Relaxed structures from a DFT study of these cases:
- C on As's site with added H near the interface of Al2O3 on As-terminated In0.5Ga0.5As(001)
- C on As's site near the interface of Al2O3 on As-terminated In0.5Ga0.5As(001)

They can include metastable forms and reference structures, such as a clean host or a free molecule. Learned potentials proposed many of the starting structures, and made any amorphous part.

A periodic cell (Al58As55CGa24H4In24O81, charge +1), relaxed in r2SCAN:
247
Lattice="11.849 0 0 0 11.7451 0 -0.5169 -0.4714 31.2563" pbc="T T T"
As 0.93 0.73 0.24
As 7.935 2.064 0.241
As 4.129 4.719 0.212
As 8.119 7.736 0.266
As 10.625 4.841 0.421
H 5.229 5.749 0.413
As 0.65 6.502 0.494
As 3.501 9.414 0.672
As 9.593 9.704 0.657
In 11.786 2.757 1.583
In 5.83 8.746 1.557
In 5.715 2.955 1.68
Ga 2.636 11.507 1.673
Ga 8.512 0.012 1.762
Ga 2.594 5.71 1.896
Ga 8.994 5.947 1.895
In 11.685 8.616 1.899
As 4.102 1.335 3.052
As 10.062 1.405 3.137
As 7.365 4.429 3.136
As 4.135 7.223 3.162
As 7.245 10.194 3.247
As 1.396 4.126 3.316
As 1.366 10.15 3.342
As 10.123 7.304 3.542
Ga 8.668 2.845 4.62
In 5.637 -0.067 4.68
Ga 2.826 2.752 4.711
In 5.692 5.757 4.704
Ga 2.785 8.651 4.713
In 11.56 11.647 4.712
In 11.701 5.654 4.804
Ga 8.641 8.772 4.806
As 7.304 1.369 6.124
As 1.404 1.324 6.166
As 4.139 4.246 6.193
As 10.006 4.243 6.196
As 1.428 7.195 6.204
As 7.259 7.25 6.191
As 4.107 10.165 6.177
As 10.015 10.204 6.25
Ga 8.643 5.761 7.645
Ga 8.643 -0.078 7.675
In 5.744 2.808 7.677
In 11.663 2.807 7.662
Ga 2.76 5.729 7.67
In 5.702 8.729 7.703
In 11.639 8.669 7.659
Ga 2.741 11.609 7.663
As 4.124 1.329 9.122
As 10.047 1.349 9.117
As 7.308 4.306 9.136
As 4.117 7.195 9.118
As 10.016 7.206 9.118
As 1.39 10.138 9.125
As 1.387 4.296 9.156
As 7.315 10.179 9.173
In 11.641 -0.128 10.595
Ga 2.792 2.822 10.604
Ga 8.711 2.841 10.579
In 11.55 5.721 10.649
In 5.676 5.754 10.649
Ga 2.741 8.65 10.589
In 5.736 -0.074 10.664
Ga 8.66 8.656 10.651
As 1.378 1.39 12.021
As 1.364 7.179 12.044
As 4.166 10.068 12.021
As 7.335 1.464 12.071
As 4.158 4.223 12.135
As 9.985 4.242 12.143
As 7.32 7.133 12.122
As 10.065 10.149 12.067
Ga 2.818 -0.097 13.352
Ga 8.745 0 13.471
Ga 2.684 5.675 13.515
In -0.192 2.819 13.605
In 5.741 8.641 13.601
In 11.603 8.635 13.572
In 5.979 3.037 13.746
Ga 8.421 5.49 13.73
As 4.243 1.301 14.771
As 1.49 10.218 14.839
As 4.086 7.047 14.939
As 9.927 7.06 14.9
As 7.433 10.259 14.876
C 7.317 4.366 15.009
As 10.037 1.406 15.095
As 1.37 4.268 15.14
Ga 8.379 3.092 16.138
Ga 2.829 2.576 16.341
In 5.837 5.548 16.297
Ga 2.913 8.787 16.283
Ga 8.776 8.751 16.311
In 5.649 -0.216 16.389
In 11.507 5.777 16.549
In -0.187 -0.171 16.589
As 6.641 7.883 17.463
As 0.779 7.98 17.493
H 8.511 0.524 17.604
As 2.065 0.632 17.649
As 7.318 1.46 17.684
As 4.599 3.559 17.684
As 4.731 9.523 17.836
As 10.661 9.478 17.875
As 9.957 4.487 18.243
H 1.088 7.734 18.956
Al 3.039 3.968 19.376
O 9.62 -0.228 19.685
O 1.428 4.669 19.723
Al -0.155 3.761 19.831
O 6.91 5.893 19.821
O 0.012 1.964 19.91
Al 6.946 7.832 19.881
Al 1.584 1.051 20.004
Al 8.673 5.717 19.961
Al 7.462 1.763 20.133
O 6.962 9.609 20.142
O 4.531 0.328 20.277
O 8.796 7.497 20.382
Al 10.41 1.067 20.454
O 9.129 2.337 20.499
O 2.775 2.46 20.462
O 3.839 5.156 20.534
Al 8.354 10.671 20.462
Al 5.652 10.814 20.597
Al 4.483 1.94 20.736
O 6.082 2.779 20.689
Al 5.492 5.745 20.85
O 7.146 0.173 20.882
Al 2.149 5.834 21.013
O 5.471 7.515 21.059
O 1.168 -0.125 21.215
O 2.651 7.514 21.39
O 11.172 3.84 21.578
O 8.767 4.966 21.599
O 0.398 6.39 21.577
Al 9.861 8.252 21.641
O -0.285 8.898 21.81
O 9.149 9.887 21.839
Al 9.34 3.323 21.995
Al 4.163 8.313 21.988
O 4.764 10.031 21.998
O 10.522 0.755 22.239
Al 0.678 10.409 22.322
Al 6.168 3.325 22.436
O 6.245 5.126 22.387
Al 1.097 7.855 22.362
O 4.376 2.658 22.466
O 1.997 4.775 22.492
O 7.795 2.567 22.631
Al 0.189 4.994 22.606
Al 2.735 3.251 22.847
Al 7.932 5.901 22.904
O 9.303 7.168 22.971
O 1.953 9.405 23.006
Al 9.757 10.873 23.171
Al 11.425 1.861 23.308
O 1.265 2.424 23.324
Al 4.808 10.974 23.559
O 5.902 0.751 23.708
O 10.104 3.003 23.659
O 4.118 7.718 23.701
O 11.431 10.737 23.775
O 8.493 0.029 23.983
Al 7.487 1.48 23.985
O 3.55 0.509 24.117
O 1.243 7.309 24.071
O 7.103 7.073 24.203
O 6.098 3.153 24.291
O -0.391 5.168 24.303
Al 4.653 1.926 24.433
O 8.313 4.858 24.376
O 6.153 10.02 24.36
Al 2.595 8.571 24.541
O 9.08 9.443 24.505
O 3.245 3.303 24.64
Al 8.825 7.723 24.602
Al 5.412 7.19 24.768
O 3.783 9.963 24.837
Al 9.962 4.298 24.881
Al 7.742 10.452 24.942
O -0.049 1.391 24.997
Al 6.682 4.617 25.093
Al 1.508 2.365 25.23
O 5.13 5.488 25.266
Al 0.822 6.098 25.3
Al -0.13 -0.305 25.367
Al 3.03 -0.312 25.663
O 7.909 1.658 25.785
Al 3.625 4.622 25.82
O 2.474 5.884 25.93
O 9.581 6.967 25.943
O 1.357 10.729 25.922
Al 5.34 9.849 25.977
O 2.463 1.284 26.285
O 4.956 1.942 26.256
O 0.974 3.653 26.259
O 5.348 8.091 26.308
O 2.249 8.427 26.308
O 9.867 3.452 26.43
O 10.326 0.014 26.467
Al 9.548 1.654 26.568
O 7.134 10.259 26.583
O 6.818 4.075 26.743
Al 6.571 2.309 26.753
O 0.308 6.697 26.899
O 4.417 11.086 26.883
Al 10.597 7.537 27.231
O 11.16 9.233 27.262
Al 1.151 9.54 27.331
O 3.533 3.84 27.45
Al 3.512 2.02 27.53
Al 2.158 6.97 27.46
Al 1.1 3.632 27.992
Al 5.22 7.604 28.037
Al 10.641 10.81 27.979
O 3.846 6.508 28.234
Al 7.705 10.008 28.248
O 9.391 1.915 28.345
Al 9.697 3.694 28.273
Al 6.761 4.824 28.34
O 6.913 2.01 28.421
O 6.599 6.561 28.423
O 8.406 8.45 28.373
O 0.481 11.113 28.378
O 1.865 2.114 28.628
Al 4.762 11.198 28.646
O 11.35 4.087 28.696
O 1.689 5.271 28.703
O 1.788 8.427 28.657
O 9.067 11.1 28.721
O 8.471 4.893 28.752
O 10.346 6.743 28.824
O 4.713 9.131 28.798
O 4.463 1.319 28.896
Al 3.625 4.876 28.971
O 6.559 11.158 29.007
Al 8.444 6.84 29.079
Al 8.019 0.795 29.191
O 5.432 4.081 29.224
O 2.99 11.017 29.206
Al -0.079 5.722 29.334
Al 1.566 0.44 29.353
Al 3.069 9.251 29.585
Al 5.68 2.335 29.689
H 9.49 9.446 30.483

A periodic cell (Al58As55CGa24H4In24O81, charge -1), relaxed in r2SCAN:
247
Lattice="11.849 0 0 0 11.7451 0 -0.5169 -0.4714 31.2563" pbc="T T T"
As 0.946 0.733 0.221
As 7.938 2.067 0.229
As 4.135 4.694 0.192
As 8.119 7.725 0.257
As 10.642 4.807 0.4
H 5.242 5.717 0.395
As 0.662 6.48 0.495
As 3.473 9.342 0.626
As 9.603 9.685 0.646
In 11.802 2.736 1.58
In 5.787 8.701 1.575
Ga 2.651 11.45 1.616
In 5.723 2.926 1.699
Ga 8.522 -0.011 1.755
Ga 2.622 5.691 1.905
Ga 9.004 5.914 1.868
In 11.69 8.586 1.904
As 4.11 1.283 3.03
As 10.084 1.362 3.126
As 7.388 4.396 3.139
As 4.181 7.166 3.195
As 7.257 10.153 3.222
As 1.42 4.096 3.31
As 1.397 10.113 3.321
As 10.134 7.256 3.529
Ga 8.695 2.8 4.612
Ga 2.849 2.703 4.699
In 5.709 5.699 4.725
Ga 2.809 8.614 4.704
In 5.663 11.643 4.668
In 11.587 11.595 4.701
In 11.722 5.617 4.805
Ga 8.65 8.722 4.794
As 7.333 1.325 6.117
As 1.425 1.274 6.153
As 4.163 4.178 6.195
As 10.033 4.195 6.191
As 1.457 7.156 6.198
As 7.285 7.206 6.196
As 4.137 10.122 6.167
As 10.04 10.147 6.232
Ga 8.67 5.713 7.638
In 5.771 2.748 7.679
In 11.689 2.751 7.655
Ga 2.785 5.669 7.657
In 11.663 8.62 7.66
In 5.724 8.682 7.702
Ga 2.769 11.559 7.651
Ga 8.676 11.611 7.66
As 4.151 1.275 9.122
As 10.071 1.295 9.11
As 1.407 4.242 9.147
As 7.33 4.26 9.131
As 4.136 7.142 9.108
As 10.042 7.155 9.12
As 1.417 10.095 9.117
As 7.342 10.139 9.164
Ga 2.811 2.768 10.593
Ga 8.728 2.784 10.567
In 5.705 5.707 10.635
In 11.583 5.66 10.639
Ga 2.766 8.589 10.577
Ga 8.688 8.614 10.641
In -0.175 11.571 10.59
In 5.763 -0.13 10.661
As 1.407 1.342 12.03
As 1.369 7.134 12.038
As 4.181 10.033 12.007
As 7.354 1.421 12.08
As 4.177 4.183 12.131
As 9.996 4.186 12.135
As 7.334 7.097 12.117
As 10.089 10.112 12.061
Ga 2.843 -0.162 13.362
Ga 8.779 -0.041 13.47
Ga 2.697 5.631 13.505
In -0.189 2.757 13.595
In -0.208 8.59 13.554
In 5.76 8.606 13.575
In 5.979 2.991 13.745
Ga 8.45 5.444 13.711
As 4.256 1.255 14.809
As 1.45 10.209 14.841
As 4.084 7.043 14.93
As 9.933 7.034 14.896
As 7.468 10.204 14.858
C 7.336 4.325 15.009
As 10.069 1.347 15.129
As 1.37 4.211 15.125
Ga 8.416 3.029 16.117
In 5.891 5.583 16.253
Ga 8.824 8.728 16.324
Ga 2.897 8.787 16.274
Ga 2.802 2.501 16.373
In 5.737 11.475 16.364
In 11.528 5.751 16.526
In -0.1 -0.226 16.617
As 0.787 7.947 17.508
As 6.658 7.892 17.466
As 7.266 1.511 17.688
As 4.399 3.768 17.667
As 2.121 0.589 17.773
H 5.996 2.404 17.778
As 4.73 9.533 17.834
As 10.677 9.448 17.925
As 9.942 4.514 18.247
H 1.105 7.661 18.963
Al 2.972 4.023 19.432
O 9.571 -0.175 19.657
Al -0.205 3.8 19.847
O 1.374 4.712 19.785
O 6.886 5.912 19.836
O -0.011 2.006 19.946
Al 6.925 7.851 19.878
Al 8.653 5.736 19.957
Al 1.563 1.101 20.053
Al 7.483 1.765 20.104
O 6.939 9.629 20.142
O 4.515 0.392 20.27
Al 10.388 1.091 20.446
O 8.768 7.515 20.395
Al 8.328 10.697 20.442
O 9.124 2.368 20.511
O 2.737 2.546 20.639
O 3.808 5.192 20.588
Al 5.619 10.847 20.558
Al 4.501 2.01 20.707
O 6.114 2.815 20.671
O 7.119 0.195 20.877
Al 5.471 5.771 20.866
Al 2.116 5.881 21.052
O 5.45 7.54 21.067
O 1.148 -0.073 21.268
O 2.621 7.56 21.404
O 11.142 3.878 21.598
O 8.748 4.988 21.6
O 0.37 6.43 21.613
Al 9.842 8.285 21.634
O -0.307 8.937 21.827
O 9.133 9.923 21.825
Al 9.329 3.349 22.004
Al 4.144 8.349 21.983
O 4.735 10.069 21.977
O 10.496 0.766 22.234
Al 0.656 10.444 22.346
Al 6.185 3.348 22.426
O 6.239 5.152 22.4
Al 1.069 7.895 22.385
O 4.42 2.681 22.466
O 1.976 4.8 22.512
O 7.798 2.585 22.643
Al 0.174 5.017 22.622
Al 2.712 3.224 22.685
Al 7.928 5.929 22.9
O 9.292 7.198 22.97
O 1.928 9.439 23.027
Al 9.74 10.91 23.159
Al 11.418 1.873 23.295
O 1.251 2.438 23.275
Al 4.8 11.004 23.543
O 5.894 0.768 23.725
O 10.097 3.011 23.669
O 4.104 7.748 23.695
O 11.405 10.768 23.789
O 8.477 0.055 23.986
Al 7.472 1.509 23.999
O 3.536 0.537 24.09
O 1.229 7.338 24.086
O 7.094 7.09 24.207
O 6.112 3.171 24.293
O 11.438 5.195 24.312
O 6.139 10.031 24.34
Al 4.635 1.967 24.402
O 8.315 4.885 24.374
Al 2.585 8.598 24.544
O 9.063 9.466 24.493
O 3.226 3.315 24.589
Al 8.817 7.746 24.603
Al 5.397 7.207 24.757
O 3.775 9.993 24.825
Al 9.955 4.309 24.884
Al 7.724 10.47 24.925
O -0.027 1.422 24.981
Al 6.676 4.646 25.08
Al 1.534 2.408 25.175
O 5.115 5.503 25.246
Al 0.818 6.108 25.303
Al -0.129 -0.263 25.369
Al 3.024 -0.277 25.644
O 7.898 1.68 25.795
Al 3.602 4.631 25.779
O 2.478 5.917 25.922
O 9.572 7.002 25.948
O 1.356 10.755 25.912
Al 5.327 9.87 25.96
O 4.942 1.983 26.238
O 0.986 3.695 26.218
O 2.458 1.318 26.26
O 5.333 8.111 26.293
O 2.253 8.458 26.309
O 9.86 3.473 26.436
O 10.329 0.057 26.466
Al 9.531 1.681 26.581
O 7.123 10.269 26.567
Al 6.554 2.344 26.747
O 6.816 4.109 26.732
O 0.305 6.726 26.892
O 4.418 11.124 26.858
Al 10.594 7.564 27.234
O 11.155 9.262 27.257
Al 1.149 9.572 27.326
O 3.516 3.869 27.427
Al 3.505 2.048 27.511
Al 2.154 6.997 27.458
Al 1.109 3.666 27.956
Al 5.213 7.632 28.026
Al 10.637 10.84 27.974
O 3.842 6.538 28.231
Al 7.701 10.029 28.233
Al 9.697 3.717 28.289
Al 6.76 4.858 28.327
O 9.383 1.94 28.355
O 6.902 2.039 28.414
O 6.596 6.594 28.405
O 8.412 8.474 28.365
O 0.479 11.145 28.36
O 1.858 2.142 28.601
O 1.781 8.458 28.648
Al 4.756 11.228 28.623
O 11.358 4.112 28.667
O 8.468 4.922 28.745
O 1.689 5.302 28.685
O 9.058 11.125 28.703
O 10.35 6.765 28.825
O 4.711 9.168 28.767
O 4.459 1.35 28.877
Al 3.624 4.899 28.957
O 6.553 11.183 28.983
Al 8.445 6.867 29.087
Al 8.002 0.816 29.19
O 5.427 4.111 29.199
O 2.986 11.047 29.175
Al 1.564 0.471 29.34
Al -0.077 5.738 29.339
Al 3.069 9.283 29.576
Al 5.669 2.366 29.69
H 9.517 9.42 30.475

A periodic cell (Al58As55CGa24H4In24O81, charge -1), relaxed in HSE06:
247
Lattice="11.849 0 0 0 11.7451 0 -0.5169 -0.4714 31.2563" pbc="T T T"
As 0.941 0.738 0.219
As 7.941 2.073 0.229
As 4.147 4.707 0.192
As 8.111 7.731 0.268
As 10.639 4.805 0.394
H 5.247 5.737 0.397
As 0.645 6.476 0.493
As 3.456 9.329 0.629
As 9.587 9.679 0.658
In 11.799 2.738 1.579
In 5.775 8.712 1.575
Ga 2.648 11.453 1.611
In 5.711 2.929 1.692
Ga 8.514 -0.007 1.758
Ga 2.616 5.699 1.895
Ga 8.997 5.912 1.864
In 11.68 8.585 1.897
As 4.106 1.288 3.029
As 10.081 1.367 3.124
As 7.373 4.394 3.132
As 4.176 7.173 3.191
As 7.241 10.16 3.222
As 1.406 4.106 3.305
As 1.382 10.115 3.311
As 10.129 7.258 3.524
Ga 8.684 2.804 4.612
Ga 2.835 2.708 4.699
In 5.698 5.702 4.719
Ga 2.793 8.618 4.702
In 5.649 11.647 4.671
In 11.577 11.595 4.697
In 11.71 5.623 4.804
Ga 8.639 8.725 4.792
As 7.312 1.333 6.119
As 1.404 1.278 6.153
As 4.154 4.186 6.196
As 10.023 4.203 6.192
As 1.435 7.164 6.2
As 7.267 7.209 6.194
As 4.122 10.129 6.169
As 10.029 10.153 6.231
Ga 8.655 5.72 7.643
In 5.756 2.756 7.685
In 11.671 2.756 7.655
Ga 2.767 5.676 7.658
In 11.645 8.628 7.664
In 5.706 8.686 7.698
Ga 2.75 11.567 7.657
Ga 8.656 11.616 7.662
As 4.135 1.283 9.129
As 10.053 1.305 9.112
As 1.38 4.25 9.148
As 7.309 4.269 9.141
As 4.12 7.153 9.109
As 10.026 7.167 9.127
As 1.391 10.104 9.129
As 7.317 10.144 9.165
Ga 2.787 2.779 10.596
Ga 8.714 2.793 10.582
In 5.683 5.72 10.639
In 11.563 5.67 10.645
Ga 2.745 8.595 10.587
Ga 8.662 8.622 10.648
In 11.643 11.58 10.596
In 5.738 -0.131 10.667
As 1.37 1.357 12.032
As 4.165 10.031 12.023
As 7.322 1.427 12.083
As 4.151 4.202 12.134
As 1.344 7.139 12.052
As 7.298 7.115 12.129
As 10.063 10.12 12.072
As 9.983 4.205 12.153
Ga 2.806 -0.156 13.351
Ga 8.742 -0.038 13.478
Ga 2.677 5.645 13.529
In -0.192 2.787 13.616
In 5.73 8.607 13.615
In 11.613 8.595 13.561
In 5.942 3.003 13.734
Ga 8.407 5.462 13.716
As 4.204 1.277 14.792
As 1.423 10.215 14.843
As 9.902 7.046 14.901
As 7.406 10.239 14.891
C 7.28 4.344 15.001
As 4.063 7.036 14.982
As 10.046 1.369 15.118
As 1.366 4.23 15.175
Ga 8.351 3.039 16.07
In 5.834 5.525 16.316
Ga 8.779 8.741 16.32
Ga 2.863 8.802 16.296
In 5.637 -0.227 16.378
Ga 2.807 2.504 16.417
In 11.492 5.77 16.539
In -0.122 -0.21 16.604
As 6.617 7.885 17.47
As 0.737 7.977 17.503
H 8.503 0.514 17.586
As 7.31 1.448 17.669
As 2.108 0.563 17.775
As 4.592 3.506 17.756
As 4.719 9.534 17.847
As 10.641 9.475 17.902
As 9.954 4.5 18.264
H 1.05 7.692 18.958
Al 3.027 3.994 19.411
O 9.597 -0.191 19.697
O 1.425 4.692 19.746
Al -0.17 3.791 19.845
O 6.916 5.917 19.844
Al 6.939 7.851 19.88
O 0.003 1.994 19.952
Al 8.681 5.742 19.97
Al 1.57 1.079 20.066
Al 7.481 1.775 20.104
O 6.953 9.628 20.152
O 4.519 0.379 20.289
O 8.787 7.521 20.4
Al 10.401 1.089 20.465
O 9.13 2.361 20.512
Al 8.338 10.696 20.463
O 3.841 5.19 20.551
Al 5.626 10.839 20.561
Al 4.525 2.007 20.682
O 2.753 2.532 20.654
O 6.134 2.819 20.682
O 7.125 0.195 20.859
Al 5.499 5.766 20.865
Al 2.149 5.861 21.033
O 5.469 7.532 21.073
O 1.135 -0.091 21.276
O 2.645 7.544 21.397
O 11.171 3.865 21.596
O 8.773 4.986 21.609
O 0.408 6.402 21.598
Al 9.839 8.286 21.653
O -0.303 8.908 21.835
O 9.142 9.924 21.845
Al 9.345 3.343 22.004
Al 4.162 8.339 21.984
O 4.749 10.06 21.983
O 10.502 0.771 22.252
Al 0.65 10.421 22.349
Al 6.199 3.338 22.435
O 6.259 5.143 22.401
Al 1.09 7.872 22.372
O 4.444 2.671 22.462
O 2.014 4.78 22.489
Al 0.215 4.996 22.619
O 7.814 2.58 22.652
Al 2.733 3.199 22.655
Al 7.941 5.914 22.908
O 9.277 7.2 22.978
O 1.931 9.42 23.017
Al 9.744 10.914 23.176
Al 11.438 1.879 23.289
O 1.267 2.446 23.268
Al 4.807 10.999 23.547
O 5.906 0.763 23.738
O 10.118 3.014 23.664
O 4.115 7.747 23.697
O 11.407 10.756 23.796
O 8.478 0.05 24.002
Al 7.479 1.51 24.009
O 3.551 0.531 24.093
O 1.251 7.318 24.073
O 7.094 7.059 24.234
O 6.129 3.166 24.3
O -0.385 5.186 24.308
O 6.136 10.024 24.348
Al 4.646 1.962 24.404
O 8.333 4.877 24.38
Al 2.591 8.589 24.535
O 9.05 9.458 24.502
O 3.241 3.305 24.583
Al 8.81 7.74 24.613
Al 5.395 7.197 24.767
O 3.775 9.988 24.826
Al 9.975 4.302 24.88
Al 7.717 10.466 24.93
O 0.004 1.417 24.963
Al 6.685 4.655 25.075
Al 1.559 2.406 25.164
O 5.112 5.492 25.243
Al 0.833 6.108 25.302
Al -0.113 -0.257 25.368
Al 3.034 -0.28 25.644
O 7.906 1.683 25.801
Al 3.601 4.618 25.778
O 2.487 5.913 25.926
O 1.364 10.757 25.916
O 9.585 7.011 25.951
Al 5.325 9.861 25.964
O 4.949 1.985 26.239
O 1.011 3.687 26.214
O 2.473 1.315 26.256
O 5.33 8.104 26.299
O 2.242 8.453 26.294
O 9.874 3.469 26.434
O 10.354 0.077 26.47
Al 9.532 1.686 26.59
O 7.118 10.261 26.569
Al 6.559 2.358 26.739
O 6.821 4.12 26.729
O 0.316 6.723 26.891
O 4.42 11.116 26.859
Al 10.608 7.563 27.232
O 11.16 9.264 27.259
Al 1.152 9.57 27.32
O 3.521 3.866 27.429
Al 2.164 7.001 27.45
Al 3.512 2.046 27.507
Al 1.123 3.663 27.95
Al 5.216 7.63 28.033
Al 10.648 10.845 27.97
O 3.843 6.538 28.235
Al 7.702 10.033 28.232
Al 9.703 3.723 28.289
Al 6.764 4.86 28.328
O 9.383 1.95 28.358
O 6.907 2.045 28.406
O 6.596 6.593 28.414
O 8.404 8.48 28.384
O 0.487 11.137 28.364
O 1.867 2.136 28.597
O 1.798 8.463 28.635
Al 4.763 11.229 28.62
O 11.368 4.11 28.657
O 8.472 4.927 28.74
O 1.696 5.293 28.689
O 9.062 11.132 28.686
O 10.356 6.765 28.819
O 4.719 9.166 28.772
O 4.465 1.348 28.873
Al 3.623 4.898 28.953
O 6.559 11.188 28.981
Al 8.447 6.872 29.09
Al 8.002 0.82 29.182
O 5.433 4.111 29.199
O 3 11.049 29.185
Al 1.573 0.468 29.34
Al -0.072 5.733 29.331
Al 3.077 9.285 29.576
Al 5.676 2.366 29.678
H 9.487 9.429 30.486

A periodic cell (Al58As55CGa24H4In24O81, net moment 1 μB), relaxed in HSE06:
247
Lattice="11.849 0 0 0 11.7451 0 -0.5169 -0.4714 31.2563" pbc="T T T"
As 0.927 0.727 0.223
As 7.95 2.064 0.248
As 4.151 4.709 0.21
As 8.11 7.734 0.272
As 10.638 4.81 0.406
H 5.254 5.735 0.418
As 0.646 6.48 0.51
As 3.446 9.322 0.638
As 9.586 9.679 0.663
In 11.794 2.737 1.577
In 5.771 8.712 1.572
Ga 2.638 11.449 1.614
In 5.708 2.922 1.702
Ga 8.512 -0.012 1.765
Ga 2.614 5.703 1.905
Ga 8.991 5.914 1.869
In 11.675 8.589 1.904
As 4.095 1.287 3.029
As 10.076 1.369 3.125
As 7.368 4.394 3.133
As 4.172 7.178 3.193
As 7.232 10.159 3.221
As 1.399 4.106 3.303
As 1.376 10.117 3.317
As 10.12 7.261 3.527
Ga 8.678 2.805 4.606
Ga 2.826 2.711 4.692
In 5.691 5.703 4.713
Ga 2.788 8.62 4.698
In 5.64 11.646 4.664
In 11.568 11.599 4.691
In 11.702 5.623 4.795
Ga 8.629 8.729 4.785
As 1.391 1.286 6.144
As 7.303 1.335 6.11
As 4.142 4.193 6.188
As 10.013 4.208 6.185
As 1.425 7.166 6.192
As 7.256 7.213 6.185
As 4.113 10.134 6.165
As 10.017 10.16 6.223
In 11.66 2.762 7.642
Ga 2.758 5.683 7.645
Ga 8.644 5.727 7.623
In 11.634 8.635 7.641
Ga 2.735 11.577 7.635
Ga 8.644 11.622 7.648
In 5.746 2.763 7.663
In 5.697 8.689 7.684
As 4.118 1.297 9.106
As 10.039 1.312 9.101
As 1.368 4.259 9.137
As 7.295 4.278 9.121
As 4.108 7.161 9.101
As 10.012 7.178 9.105
As 1.376 10.116 9.106
As 7.305 10.149 9.155
In 5.712 -0.122 10.628
Ga 2.777 2.789 10.571
Ga 8.695 2.804 10.551
In 5.674 5.724 10.618
In 11.549 5.686 10.612
Ga 2.732 8.618 10.553
Ga 8.653 8.626 10.624
In 11.629 11.584 10.572
As 1.361 1.363 12.008
As 7.288 1.44 12.046
As 1.324 7.173 12.017
As 4.145 10.051 12.003
As 4.136 4.211 12.119
As 9.962 4.224 12.118
As 7.286 7.124 12.11
As 10.054 10.122 12.056
Ga 2.791 -0.138 13.33
Ga 8.699 -0.038 13.412
Ga 2.668 5.693 13.467
In -0.205 2.808 13.553
In 5.72 8.63 13.574
In 11.598 8.598 13.551
In 5.931 3.014 13.708
Ga 8.395 5.47 13.682
As 4.203 1.259 14.794
As 1.443 10.213 14.844
As 9.89 7.046 14.889
As 4.057 7.063 14.939
As 7.397 10.248 14.866
As 9.99 1.399 15.02
C 7.267 4.362 14.971
As 1.324 4.304 15.09
Ga 8.311 3.047 16.042
Ga 2.862 2.709 16.254
In 5.819 5.555 16.262
Ga 8.757 8.738 16.293
Ga 2.874 8.778 16.297
In 5.668 -0.229 16.388
In 11.54 11.467 16.424
In 11.463 5.779 16.551
As 6.622 7.88 17.469
As 0.727 7.982 17.498
H 8.518 0.545 17.591
As 1.678 0.993 17.621
As 7.316 1.468 17.677
As 4.611 3.577 17.685
As 4.742 9.511 17.848
As 10.623 9.477 17.886
As 9.976 4.48 18.286
H 1.022 7.717 18.96
Al 3.061 3.989 19.389
O 9.605 -0.185 19.707
O 1.455 4.678 19.756
O 6.935 5.912 19.844
Al -0.141 3.791 19.869
Al 6.956 7.843 19.887
O 0.03 1.984 19.968
Al 8.701 5.736 19.983
Al 1.609 1.082 20.074
Al 7.479 1.775 20.124
O 6.97 9.62 20.153
O 4.503 0.335 20.268
O 8.808 7.519 20.395
Al 10.411 1.093 20.479
O 9.134 2.359 20.527
O 2.8 2.471 20.477
Al 8.349 10.695 20.471
O 3.863 5.168 20.552
Al 5.635 10.816 20.569
Al 4.506 1.945 20.746
O 6.098 2.781 20.7
O 7.122 0.187 20.858
Al 5.515 5.76 20.864
Al 2.173 5.843 21.037
O 5.484 7.526 21.073
O 1.191 -0.134 21.227
O 2.666 7.527 21.397
O 11.193 3.851 21.619
O 8.785 4.984 21.623
O 0.425 6.392 21.595
Al 9.856 8.278 21.657
O -0.283 8.901 21.824
O 9.16 9.919 21.845
Al 9.35 3.342 22.022
Al 4.176 8.328 21.996
O 4.768 10.049 21.997
O 10.545 0.774 22.257
Al 0.674 10.413 22.337
Al 6.185 3.33 22.447
O 6.262 5.131 22.399
Al 1.11 7.865 22.366
O 4.396 2.668 22.473
O 2.028 4.794 22.517
Al 0.22 5.005 22.637
O 7.808 2.58 22.654
Al 2.764 3.272 22.867
Al 7.944 5.91 22.923
O 9.292 7.193 22.98
O 1.955 9.413 23.009
Al 9.761 10.89 23.19
Al 11.448 1.893 23.313
O 1.288 2.452 23.324
Al 4.819 10.987 23.565
O 5.916 0.765 23.727
O 10.116 3.016 23.683
O 4.129 7.734 23.705
O 11.432 10.743 23.788
O 8.496 0.047 23.998
Al 7.494 1.502 24.011
O 3.569 0.522 24.124
O 1.257 7.32 24.07
O 7.106 7.071 24.224
O 6.114 3.163 24.303
O -0.376 5.183 24.325
O 8.328 4.872 24.395
O 6.155 10.032 24.364
Al 4.67 1.935 24.456
Al 2.603 8.585 24.542
O 9.072 9.46 24.499
Al 8.825 7.74 24.613
O 3.267 3.313 24.652
Al 5.413 7.196 24.778
O 3.791 9.976 24.836
Al 9.976 4.308 24.905
Al 7.74 10.467 24.943
O -0.004 1.395 24.98
Al 6.689 4.634 25.101
Al 1.535 2.372 25.235
O 5.129 5.494 25.269
Al 0.827 6.134 25.313
Al -0.112 -0.286 25.375
Al 3.047 -0.3 25.67
O 7.912 1.673 25.805
Al 3.624 4.634 25.839
O 2.474 5.896 25.939
O 9.599 7.001 25.945
O 1.374 10.741 25.917
Al 5.348 9.853 25.982
O 2.488 1.294 26.289
O 4.968 1.964 26.27
O 0.999 3.652 26.265
O 5.349 8.098 26.311
O 2.249 8.437 26.299
O 10.353 0.057 26.475
O 9.875 3.462 26.45
Al 9.542 1.675 26.601
O 7.142 10.253 26.58
Al 6.577 2.334 26.773
O 6.824 4.098 26.75
O 0.312 6.729 26.903
O 4.437 11.1 26.876
Al 10.596 7.563 27.25
O 11.166 9.26 27.263
Al 1.158 9.555 27.328
Al 3.52 2.034 27.547
O 3.536 3.855 27.463
Al 2.159 6.988 27.47
Al 1.123 3.65 27.995
Al 5.22 7.618 28.045
Al 10.66 10.837 27.983
O 3.849 6.521 28.237
Al 7.724 10.014 28.244
Al 9.708 3.708 28.311
Al 6.771 4.849 28.349
O 9.397 1.932 28.368
O 6.924 2.024 28.434
O 6.602 6.583 28.426
O 8.434 8.458 28.367
O 0.501 11.128 28.365
O 1.883 2.126 28.628
O 1.804 8.453 28.642
Al 4.776 11.211 28.641
O 11.37 4.097 28.692
O 1.696 5.29 28.707
O 9.077 11.114 28.707
O 8.478 4.915 28.754
O 10.359 6.752 28.833
O 4.723 9.152 28.787
O 4.483 1.332 28.898
Al 3.632 4.891 28.985
O 6.575 11.163 28.996
Al 8.455 6.859 29.104
Al 8.017 0.797 29.208
O 5.446 4.096 29.224
O 3.009 11.038 29.196
Al 1.579 0.452 29.359
Al -0.075 5.726 29.357
Al 3.08 9.275 29.588
Al 5.692 2.353 29.706
H 9.488 9.43 30.492
